Calculated properties

r²SCAN, for the best-conducting or the mean polarisation gives CaScO2 [Fd-3m, #227] an energy of the lowest plasmon for the best-conducting or the mean polarisation of 2.83 eV. r²SCAN, for the best-conducting or the mean polarisation predicts that CaNd2NS2 [P-3m1] (remark: above a zero of ε1 at 1.31 eV that is too damped to count) has an energy of the lowest plasmon for the best-conducting or the mean polarisation of 11.84 eV. r²SCAN, for the best-conducting or the mean polarisation gives K5TaO4 [P4/nbm] an energy of the lowest plasmon for the best-conducting or the mean polarisation of 1.93 eV. PBEsol, for the best-conducting or the mean polarisation gives Lu5Zr2TiN8 [C2/m, #12] (wavelength: 555, thickness: 200) an energy of the lowest plasmon for the best-conducting or the mean polarisation of 1.80 eV. r²SCAN, for the best-conducting or the mean polarisation predicts that RbNaMgSb [P4/nmm, #129] has an energy of the lowest plasmon for the best-conducting or the mean polarisation of 1.15 eV. r²SCAN, for the best-conducting or the mean polarisation gives LiCa2NiN2 [Pmmm, #47] (wavelength: 5000, thickness: 10) (remark: above a zero of ε1 at 1.73 eV that is too damped to count) an energy of the lowest plasmon for the best-conducting or the mean polarisation of 10.10 eV. r²SCAN+rVV10, for the best-conducting or the mean polarisation predicts that PtTe4 [C2/m] (remark: above a zero of ε1 at 6.80 eV that is too damped to count) has an energy of the lowest plasmon for the best-conducting or the mean polarisation of 18.04 eV. r²SCAN, for the best-conducting or the mean polarisation gives Mg3VO2N2 [R-3m, #166] (remark: above a zero of ε1 at 0.18 eV that is too damped to count) an energy of the lowest plasmon for the best-conducting or the mean polarisation of 1.56 eV. r²SCAN, for the best-conducting or the mean polarisation predicts that TaNbRe2 [Fm-3m, #225] (remark: above a zero of ε1 at 0.75 eV that is too damped to count) has an energy of the lowest plasmon for the best-conducting or the mean polarisation of 15.34 eV. r²SCAN, for the best-conducting or the mean polarisation gives Mg2VCO2 [I4/mmm, #139] (remark: above a zero of ε1 at 1.63 eV that is too damped to count) an energy of the lowest plasmon for the best-conducting or the mean polarisation of 22.26 eV. r²SCAN, for the best-conducting or the mean polarisation gives Li2Cu9NiGa4S16 [I-42m, #121] (wavelength: 555, thickness: 200) an energy of the lowest plasmon for the best-conducting or the mean polarisation of 2.02 eV. r²SCAN+rVV10, for the best-conducting or the mean polarisation gives In3SnO6 [Ia-3, #206] an energy of the lowest plasmon for the best-conducting or the mean polarisation of 1.81 eV. r²SCAN+rVV10, for the best-conducting or the mean polarisation gives K2Cu3Se3 [Cmcm, #63] an energy of the lowest plasmon for the best-conducting or the mean polarisation of 1.75 eV. r²SCAN, for the best-conducting or the mean polarisation predicts that Ti16Co13 [I-43m] has an energy of the lowest plasmon for the best-conducting or the mean polarisation of 10.83 eV. r²SCAN, for the best-conducting or the mean polarisation predicts that TiOF [P4/mmm] has an energy of the lowest plasmon for the best-conducting or the mean polarisation of 2.98 eV. r²SCAN, for the best-conducting or the mean polarisation gives Ca8Mg2NiPt [P-4m2, #115] an energy of the lowest plasmon for the best-conducting or the mean polarisation of 9.72 eV. r²SCAN+rVV10, for the best-conducting or the mean polarisation predicts that ZrAs [Fm-3m, #225] (remark: above a zero of ε1 at 1.80 eV that is too damped to count) has an energy of the lowest plasmon for the best-conducting or the mean polarisation of 18.70 eV. r²SCAN, for the best-conducting or the mean polarisation gives Cu37Ga9Si6 [P3, #143] an energy of the lowest plasmon for the best-conducting or the mean polarisation of 15.17 eV. r²SCAN+rVV10, for the best-conducting or the mean polarisation predicts that Nd2MnTe7 [Cmcm, #63] (wavelength: 633, thickness: 10) has an energy of the lowest plasmon for the best-conducting or the mean polarisation of 2.18 eV. PBEsol, for the best-conducting or the mean polarisation predicts that Cs2Rb4O [I41/acd, #142] (wavelength: 633, thickness: 10) has an energy of the lowest plasmon for the best-conducting or the mean polarisation of 2.53 eV. r²SCAN, for the best-conducting or the mean polarisation gives Ho3MgBi5 [P63/mcm, #193] (remark: above a zero of ε1 at 1.30 eV that is too damped to count) an energy of the lowest plasmon for the best-conducting or the mean polarisation of 14.31 eV. r²SCAN, for the best-conducting or the mean polarisation predicts that Pr2NiSn4 [Pnma, #62] (remark: above a zero of ε1 at 1.09 eV that is too damped to count) has an energy of the lowest plasmon for the best-conducting or the mean polarisation of 13.69 eV. r²SCAN, for the best-conducting or the mean polarisation predicts that PrRh2SbN [Cmcm] (remark: above a zero of ε1 at 1.03 eV that is too damped to count) has an energy of the lowest plasmon for the best-conducting or the mean polarisation of 15.26 eV. r²SCAN+rVV10, for the best-conducting or the mean polarisation gives Mg2Zr3N5 [C2/m, #12] an energy of the lowest plasmon for the best-conducting or the mean polarisation of 1.71 eV. r²SCAN, for the best-conducting or the mean polarisation gives K6SrBi [P4/nmm, #129] (wavelength: 633, thickness: 10) an energy of the lowest plasmon for the best-conducting or the mean polarisation of 1.89 eV. r²SCAN, for the best-conducting or the mean polarisation gives Ac4AsS3 [Cmmm, #65] an energy of the lowest plasmon for the best-conducting or the mean polarisation of 2.10 eV. r²SCAN, for the best-conducting or the mean polarisation gives NaCaTa2O6 [Pmn21, #31] an energy of the lowest plasmon for the best-conducting or the mean polarisation of 1.82 eV. r²SCAN, for the best-conducting or the mean polarisation gives Ni2V8O15 [C2/c, #15] (remark: above a zero of ε1 at 0.29 eV that is too damped to count) an energy of the lowest plasmon for the best-conducting or the mean polarisation of 11.22 eV. r²SCAN, for the best-conducting or the mean polarisation gives Ba2SrC6F5 [P-6m2] an energy of the lowest plasmon for the best-conducting or the mean polarisation of 2.23 eV. r²SCAN, for the best-conducting or the mean polarisation gives In2Pb2Bi2Te [R-3m] (remark: above a zero of ε1 at 0.43 eV that is too damped to count) an energy of the lowest plasmon for the best-conducting or the mean polarisation of 13.18 eV. r²SCAN, for the best-conducting or the mean polarisation gives LaTe3 [Cmcm] (remark: above a zero of ε1 at 2.58 eV that is too damped to count) an energy of the lowest plasmon for the best-conducting or the mean polarisation of 15.12 eV. r²SCAN+D4, for the best-conducting or the mean polarisation predicts that Y2Hg9Ge4F24 [P-1] has an energy of the lowest plasmon for the best-conducting or the mean polarisation of 4.30 eV.